According to r2SCAN+U, monoclinic K₂Fe₂VO₅(PO₄) (#12) has a spin-spiral energy gain over the lowest collinear state of 0.0 meV per magnetic atom, a spin-spiral twist rate q of 0 ° per nm and a spin-spiral turn angle between the closest neighbors that turn, measured from collinear alignment of 0.00 degrees. At the r2SCAN+DMFT at 600 K with a fixed double counting, paramagnetic level, trigonal Zr₂Nb₂Mn₆ZnGa (#164) (double counting: fixed, bands: r2scan, kelvin: 600) shows a DMFT spectral gap in the paramagnetic state of 0.0 eV, a largest long-time local moment (z component, paramagnetic DMFT) of 1.00 μB and a largest equal-time local moment along one axis in DMFT of 2.31 μB. At the r2SCAN+rVV10 level, orthorhombic TiCu₃P₂ (#26) shows a ρ of 6.44 g/cc, a formation energy ΔEcp relative to the most competing phases of 79 meV atom⁻¹, a cohesive energy (E_coh) of 4.50 eV atom⁻¹ and a DOS(EF) of 0.40 per eV per atom. At the r2SCAN+rVV10 level, monoclinic Hg₂ZnTe₃ (#9) shows a mean atomic volume of 32.3 Å³/atom. According to DD-RSH-CAM, AlPO4 (Cmcm) has a calculated band gap of 9.65 eV. Experimentally, AlPO4 (phase not stated) has an optical gap of 8.1 eV. According to r2SCAN+rVV10, monoclinic AuCrSnTe₅ (#6) has a mean atomic volume of 29.0 Å³/atom. At the DFT (r2SCAN) level, tetragonal Co₄Ni (#87) shows a mean atomic volume of 10.7 Å³/atom. According to DFT (r2SCAN), monoclinic Ni₂Mn₃O₈ (#12) has a shear modulus μ of 84 GPa and an elastic modulus of 215 GPa. At the DFT (r2SCAN) level, a (11-21)-oriented hexagonal Mn₃N surface (#182) shows a WF of 4.07 eV. According to DFT (r2SCAN), orthorhombic Sc₃MnC₄ (#71) has a formation energy from the elements of -0.55 eV atom⁻¹. According to DFT (r2SCAN), Ta2MnFe3 (R-3m) has a K0 of 190 GPa. According to r2SCAN+rVV10, tetragonal Sn₂O (#132) has a mean atomic volume of 20.4 Å³/atom. At the r2SCAN+rVV10 level, rhombohedral BeB₁₂N₂ (#166) shows a net magnetic moment μ of 0.00 μ_B/atom. At the DFT (r2SCAN) level, triclinic Ru₇Si₈ (#1) shows a formation energy from the elements of -0.58 eV atom⁻¹. According to DFT (r2SCAN), hexagonal Ca₂La₃RuPb₃ (#193) has a mean atomic volume of 30.9 Å³/atom. According to DFT (r2SCAN), tetragonal Ru₄Nb₁₃O₄₄ (#82) has a net magnetic moment μ of 0.00 μ_B/atom.